Calculated properties

Crystal, Space group, System, Theory, Remark, Result
the aqueous cleavage of the Si-H bond of SiH2F-H by water, -, "3 further explicit waters, in pure water, associative path", LC-ωPBE-D3(BJ)/SMD//B3LYP-D4, "this method missed its lab check; in ωB97M-V/SMD it lies below a neighboring minimum, so is no barrier from that side", "Gibbs energy of the second transition state relative to the separated reactants (2 H transfers, 25 °C) 54.7 kJ/mol"
the reaction Ir(hfac)(CO)2* → Ir(CO)2* + hfac* on Ir(111), -, hfac: hexafluoroacetylacetonate, r²SCAN+rVV10//rev-vdW-DF2, this method puts whole depositions too far uphill, reaction energy (each species adsorbed separately) 0.12 eV
gaseous GeH3(OH), -, name: hydroxygermane, ωB97X-D3(BJ), -, Hirshfeld charge on the Ge atom 0.37 e; least positive Hirshfeld charge on one lone H on the central Ge -0.06 e; most positive Hirshfeld charge on one lone H on the central Ge -0.05 e; Hirshfeld charge on the hydroxo ligand -0.19 e
gallium(III) arsenide, -, "Ga-on-As antisite defect, charge +1, spin 3/2, about Td symmetry, nucleus: Ga with 4 Ga at 2.56 to 2.59 Å, part of the defect and with the most spin", HSE06 hybrid DFT, the ground state is unsure; the isotropic part lacks core polarization, principal ⁶⁹Ga hyperfine value (smallest in size) -119 MHz; principal ⁶⁹Ga hyperfine value (middle in size) -119 MHz; principal ⁶⁹Ga hyperfine value (largest in size) -119 MHz
amorphous InGaZnO4, -, "In atom (bonded to 7 O; to 6 O without the defect; 3.73 Å from the defect) at an O vacancy holding two H (charge 0; as two H on metals; the missing O was bonded to 1 In and 2 Ga; nearest metals Ga at 2.0 Å, Ga at 2.0 Å, In at 2.4 Å, Zn at 2.9 Å and Zn at 3.0 Å)", r2SCAN meta-GGA, not checked against measurements; a learned potential made the glass; with the core hole its sign may differ, initial-state In 1s binding-energy shift (relative to its element's mean in the defect-free film) 0.02 eV; initial-state In 1s binding-energy shift (relative to the same atom without the defect) -0.28 eV
amorphous In-Ga mixed oxide with a molar In-to-Ga ratio of 1:5, -, "O atom (bonded to 2 In and 2 Ga at 1.96 to 2.24 Å), undefected host, quenched structure no. 2", HSE06 on r²SCAN geometries, such values missed their lab check; a learned potential made the glass, quadrupole coupling C_Q of ¹⁷O -3.17 MHz
otherwise Cl-covered Si(001)-2×1, -, "reaction Ge2H6(g) → Ge2H5* + H* (dissociative adsorption) at the two atoms of one dimer (bare Si and bare Si), 2.36 nm² cell", r²SCAN+rVV10, "its k-points omit Γ, so the gap may be too wide", "highest occupied level of the slab (before the step, relative to vacuum) -6.07 eV; lowest unoccupied level of the slab (before the step, relative to vacuum) -4.90 eV"
amorphous Al2SiO5, -, "one N2 molecule, at one cell's bottleneck, in a ring of 3 Al, 3 Si and 6 O atoms, centred 1.95 Å from the nearest atom of the undisturbed glass, closest contact N to O 2.25 Å", rev-vdW-DF2 on r²SCAN+rVV10 geometries, "not checked against measurements; a learned potential made the glass; bonds of the glass change; counted from a lower form of the glass; the top is approximate, as no saddle converged", "barrier to diffusion (highest point of the easiest path through the glass, relative to the lowest site) 2.62 eV"
clean Cu(111), -, "surface Cu atom (bonded to 9 Cu, and to In of the adsorbate; level with the adsorbate-free surface's top heavy atom; one of 3 alike) beside reacted InCl3 (split into ClIn (on Cu) and 2 × Cl (on Cu)), 1.14 nm⁻² coverage", RPBE ΔSCF on r²SCAN+rVV10 geometries, "its lab check passed, but had no case like this; other products may be lower", "core-level Cu 2p3/2 binding energy (from the Fermi level, calibrated to one measured line) 932.90 eV; core-level Cu 2p3/2 binding-energy shift (relative to the substrate's own line) 0.09 eV"
AlClF2 adsorbed on Al/Co-terminated CoAl(110), -, -, detailed balance with unit sticking on r²SCAN+rVV10//rev-vdW-DF2, the same calculation in rev-vdW-DF2 missed its lab check on binding energies; the slab's lower magnetic state isn't used, log10 of the desorption rate constant in s⁻¹ (200 °C) -6.4; log10 of the desorption rate constant in s⁻¹ (300 °C) -2.3; log10 of the desorption rate constant in s⁻¹ (400 °C) 0.5
amorphous Al₂O₃ with 7.2×10¹⁴ OH/cm², -, "H2O adsorbed on a full inhibitor layer of acetic acid (bound by AcOH + OH* → C2H3O2* + H2O; 5.4 per nm²), A = 1.11 nm² per cell", transition-state theory on rev-vdW-DF2//r²SCAN+rVV10, r2SCAN+rVV10 missed its lab check on layers' densities and losses; one patch of a glass that a learned potential made; the slab has a lower form, Arrhenius activation energy of molecular desorption (250 °C) 0.83 eV; log10 of the rate constant of molecular desorption in s⁻¹ (150 °C) 7.5; log10 of the rate constant of molecular desorption in s⁻¹ (250 °C) 9.4; log10 of the rate constant of molecular desorption in s⁻¹ (350 °C) 10.7; log10 of the rate constant of molecular desorption in s⁻¹ (450 °C) 11.6
bixbyite indium(III) oxide, No. 206, "vacancy on O's site, q = +2, n_def = 1 × 10²⁰ cm⁻³, no scattering by free carriers", PBEsol (partly with r²SCAN force constants) + T-matrix and Boltzmann transport, the same calculation in r2SCAN missed its lab check on dopants that give free carriers; the defect's scattering is probably a little low; the change in the bonds probably reaches beyond the atoms calculated; a lower structure may have been missed; this charge state may not be the stable one, mean phonon-defect scattering rate (0.5 THz) 0.042 ns⁻¹; mean phonon-defect scattering rate (1 THz) 0.71 ns⁻¹; mean phonon-defect scattering rate (1.5 THz) 3.8 ns⁻¹; mean phonon-defect scattering rate (2 THz) 14 ns⁻¹; mean phonon-defect scattering rate (3 THz) 67 ns⁻¹; mean phonon-defect scattering rate (4 THz) 59 ns⁻¹